DFT results

[r2SCAN] an O vacancy near the interface of nitrided SiO2 on the polar faces of 4H-SiC, 5.5 Å into the amorphous SiO2 from interface 1, the Si face, (0001), of 4H-SiC against nitrided SiO2, at a site bonded to 2 Si (remark: one site in one model; shallow levels aren't counted): stable charge across the gap of 4H-SiC = 0.00 e
[PBEsol on HSE06 geometries] SiO2 on Si0.75Ge0.25(001) strained to Si, interstitial H (charge -1; 0.7 Å into the amorphous SiO2 from the interface; nearest its centre are H at 0.0 Å, Si at 1.5 Å and O at 2.3 Å) in a stack (remark: atoms' shifts narrowly missed their lab check; one small model of the interface; the alloy is an ordered stand-in): initial-state Si 2p binding-energy shift caused by the defect (one atom 1.5 Å from the defect's centre) = -0.78 eV, initial-state O 1s binding-energy shift caused by the defect (mean over 2 atoms 2.3 Å from the defect's centre) = -0.77 eV, initial-state O 1s binding-energy shift caused by the defect (mean over 2 atoms 2.7 Å from the defect's centre) = -0.39 eV, initial-state Si 2p binding-energy shift caused by the defect (one atom 2.7 Å from the defect's centre) = -0.32 eV, initial-state O 1s binding-energy shift caused by the defect (mean over 2 atoms 2.8 Å from the defect's centre) = -0.38 eV, initial-state Si 2p binding-energy shift caused by the defect (one atom 2.8 Å from the defect's centre, the lower in value of 2 sorts there) = -0.52 eV